RuN2 in Pnnm by PET-OMAD-S (machine-learned potential) (remark: without LO-TO splitting) -> highest Γ-point phonon frequency 986 cm⁻¹
silver hafnium iodide (Ag₂HfI₆) in R-3, no. 148 by DD-r2SCANH -> computed minimum direct band gap 2.975 eV
MgTl₂SiSe₄ in I-42m, no. 121 by PET-OMat-S (machine-learned potential) (remark: without LO-TO splitting) -> highest Γ-point phonon frequency 398 cm⁻¹
Hf₂FeCoAl₈ intermetallic in I4/mmm, no. 139 by HISS -> average volume per atom 15 Å³/atom
CuPt-ordered GaP₀.₅As₀.₅ in R3m, no. 160, (0001) plane strained biaxially by +1% by MACE-MPA-0 (machine-learned potential) -> E_strain 2.149 meV atom⁻¹, half-trace of the in-plane stress tensor (compression negative) 1.528 GPa
IrIn₂ intermetallic in C2/m, no. 12, (001) plane strained biaxially by +3% by PBEsol -> computed energy gap 0.0 eV
HfRhPdCu intermetallic in Pmmm, no. 47 by r2SCAN -> average volume per atom 15 Å³/atom
gold tin antimonide (AuSn₂Sb) in R-3m, no. 166 by PBEsol (remark: without LO-TO splitting) -> highest Γ-point phonon frequency 117 cm⁻¹
lead silicide (Pb₃Si) in Pmma, no. 51 by BLYP -> θD from the mean sound velocity 124.5 K
ordered Fe₂As₀.₅P₀.₅ in Imma, no. 74 by PET-OMat-S (machine-learned potential) (remark: not the ground state) -> average volume per atom 12 Å³/atom
MgBe₃S₂Te₂ in Amm2, no. 38 by PBEsol -> average volume per atom 20 Å³/atom
palladium nickel telluride (PdNiTe₄) in P2/m, no. 10 by LDA (remark: without LO-TO splitting) -> highest Γ-point phonon frequency 227 cm⁻¹